Relaxed structures from a DFT study of the reaction CH3* + H* → CH4(g) (recombinative desorption) at two bonded surface atoms (Ga-CH3 and N-H) on otherwise clean GaN(10-10), strained by +1.5% in its plane

They can include metastable forms and reference structures, such as a clean host or a free molecule. Learned potentials proposed many of the starting structures, and made any amorphous part.

A slab (CGa48H20N48), relaxed in r2SCAN+rVV10 with the first 48 atoms held:
117
Lattice="12.8982 0 0 0 10.5034 0 0 0 22.5" pbc="T T F"
H 0 4.724 6
H 3.225 4.724 6
H 6.449 4.724 6
H 9.674 4.724 6
H 0 9.976 6
H 3.225 9.976 6
H 6.449 9.976 6
H 9.674 9.976 6
H 0 2.318 6.527
H 3.225 2.318 6.527
H 6.449 2.318 6.527
H 9.674 2.318 6.527
H 0 7.569 6.527
H 3.225 7.569 6.527
H 6.449 7.569 6.527
H 9.674 7.569 6.527
Ga 0 0 7.479
Ga 3.225 0 7.479
Ga 6.449 0 7.479
Ga 9.674 0 7.479
N 0 1.978 7.479
N 3.225 1.978 7.479
N 6.449 1.978 7.479
N 9.674 1.978 7.479
Ga 0 5.252 7.479
Ga 3.225 5.252 7.479
Ga 6.449 5.252 7.479
Ga 9.674 5.252 7.479
N 0 7.23 7.479
N 3.225 7.23 7.479
N 6.449 7.23 7.479
N 9.674 7.23 7.479
Ga 1.612 2.626 8.386
Ga 4.837 2.626 8.386
Ga 8.061 2.626 8.386
Ga 11.286 2.626 8.386
N 1.612 4.604 8.386
N 4.837 4.604 8.386
N 8.061 4.604 8.386
N 11.286 4.604 8.386
Ga 1.612 7.878 8.386
Ga 4.837 7.878 8.386
Ga 8.061 7.878 8.386
Ga 11.286 7.878 8.386
N 1.612 9.856 8.386
N 4.837 9.856 8.386
N 8.061 9.856 8.386
N 11.286 9.856 8.386
N 4.837 1.948 10.201
N 1.621 1.957 10.211
N 8.053 1.957 10.211
N 11.286 1.951 10.21
Ga 1.612 5.208 10.226
Ga 4.837 5.22 10.215
Ga 8.061 5.208 10.226
Ga 11.286 5.212 10.23
N 1.613 7.197 10.209
N 4.837 7.204 10.209
N 8.061 7.197 10.209
N 11.286 7.2 10.21
Ga 1.612 10.475 10.225
Ga 4.837 10.469 10.225
Ga 8.062 10.475 10.225
Ga 11.286 10.467 10.228
Ga 0.005 2.63 11.07
Ga 3.25 2.614 11.107
Ga 6.423 2.614 11.107
Ga 9.668 2.629 11.07
N 0.003 4.585 11.121
N 3.239 4.58 11.117
N 6.434 4.58 11.117
N 9.671 4.585 11.121
Ga 0 7.885 11.07
Ga 3.221 7.895 11.062
Ga 6.452 7.895 11.062
Ga 9.674 7.885 11.07
N 0.001 9.838 11.115
N 3.222 9.841 11.111
N 6.451 9.841 11.111
N 9.673 9.838 11.115
N 0 1.93 12.969
N 3.242 1.949 12.962
N 6.431 1.949 12.962
N 9.674 1.93 12.969
Ga 0.001 5.207 13.048
Ga 3.188 5.207 12.979
Ga 6.486 5.207 12.979
Ga 9.673 5.207 13.047
N 0.002 7.178 12.968
N 3.222 7.173 12.961
N 6.451 7.173 12.961
N 9.672 7.178 12.968
Ga 0 10.464 13.041
Ga 3.22 10.488 13.033
Ga 6.453 10.488 13.033
Ga 9.674 10.464 13.041
Ga 4.837 8.031 13.528
Ga 1.628 2.752 13.557
Ga 8.045 2.752 13.557
Ga 11.286 2.766 13.564
Ga 1.613 8.025 13.56
Ga 8.061 8.025 13.559
Ga 11.286 8.018 13.563
N 1.619 4.56 13.804
N 4.837 4.565 13.789
N 8.055 4.56 13.804
N 11.286 4.566 13.803
N 1.615 9.822 13.794
N 4.837 9.818 13.767
N 8.059 9.822 13.794
N 11.286 9.817 13.796
Ga 4.837 2.569 13.976
H 4.837 4.864 14.765
C 4.839 2.11 15.877
H 4.84 1.028 16.001
H 3.958 2.52 16.378
H 5.723 2.52 16.374

A slab (Ga48H16N48), relaxed in r2SCAN+rVV10 with the first 48 atoms held:
112
Lattice="12.8982 0 0 0 10.5034 0 0 0 22.5" pbc="T T F"
H 0 4.724 6
H 3.225 4.724 6
H 6.449 4.724 6
H 9.674 4.724 6
H 0 9.976 6
H 3.225 9.976 6
H 6.449 9.976 6
H 9.674 9.976 6
H 0 2.318 6.527
H 3.225 2.318 6.527
H 6.449 2.318 6.527
H 9.674 2.318 6.527
H 0 7.569 6.527
H 3.225 7.569 6.527
H 6.449 7.569 6.527
H 9.674 7.569 6.527
Ga 0 0 7.479
Ga 3.225 0 7.479
Ga 6.449 0 7.479
Ga 9.674 0 7.479
N 0 1.978 7.479
N 3.225 1.978 7.479
N 6.449 1.978 7.479
N 9.674 1.978 7.479
Ga 0 5.252 7.479
Ga 3.225 5.252 7.479
Ga 6.449 5.252 7.479
Ga 9.674 5.252 7.479
N 0 7.23 7.479
N 3.225 7.23 7.479
N 6.449 7.23 7.479
N 9.674 7.23 7.479
Ga 1.612 2.626 8.386
Ga 4.837 2.626 8.386
Ga 8.061 2.626 8.386
Ga 11.286 2.626 8.386
N 1.612 4.604 8.386
N 4.837 4.604 8.386
N 8.061 4.604 8.386
N 11.286 4.604 8.386
Ga 1.612 7.878 8.386
Ga 4.837 7.878 8.386
Ga 8.061 7.878 8.386
Ga 11.286 7.878 8.386
N 1.612 9.856 8.386
N 4.837 9.856 8.386
N 8.061 9.856 8.386
N 11.286 9.856 8.386
N 1.612 1.949 10.209
N 4.837 1.949 10.209
N 8.061 1.949 10.209
N 11.286 1.949 10.209
Ga 1.612 5.213 10.228
Ga 4.837 5.213 10.228
Ga 8.061 5.214 10.228
Ga 11.286 5.213 10.228
N 1.612 7.201 10.209
N 4.837 7.201 10.209
N 8.061 7.201 10.209
N 11.286 7.201 10.209
Ga 1.612 10.465 10.228
Ga 4.837 10.465 10.228
Ga 8.061 10.465 10.228
Ga 11.286 10.465 10.228
Ga 0 2.633 11.07
Ga 3.225 2.633 11.07
Ga 6.449 2.633 11.07
Ga 9.674 2.633 11.07
N 0 4.585 11.116
N 3.225 4.585 11.116
N 6.449 4.585 11.116
N 9.674 4.585 11.116
Ga 0 7.884 11.07
Ga 3.225 7.884 11.07
Ga 6.449 7.884 11.07
Ga 9.674 7.884 11.07
N 0 9.837 11.116
N 3.225 9.837 11.116
N 6.449 9.837 11.116
N 9.674 9.837 11.116
N 0 1.926 12.968
N 3.225 1.926 12.968
N 6.449 1.926 12.968
N 9.674 1.926 12.968
Ga 0 5.208 13.041
Ga 3.224 5.208 13.041
Ga 6.449 5.208 13.041
Ga 9.674 5.208 13.041
N 0 7.178 12.968
N 3.225 7.178 12.968
N 6.449 7.178 12.967
N 9.674 7.178 12.968
Ga 0 10.46 13.041
Ga 3.225 10.46 13.041
Ga 6.449 10.46 13.041
Ga 9.674 10.46 13.041
Ga 1.612 2.765 13.566
Ga 4.837 2.765 13.566
Ga 8.061 2.765 13.565
Ga 11.286 2.765 13.565
Ga 1.612 8.017 13.565
Ga 4.837 8.017 13.565
Ga 8.061 8.017 13.565
Ga 11.286 8.017 13.565
N 1.612 4.565 13.796
N 4.837 4.565 13.796
N 8.061 4.565 13.796
N 11.286 4.565 13.796
N 1.612 9.816 13.796
N 4.837 9.816 13.796
N 8.061 9.816 13.796
N 11.286 9.816 13.796
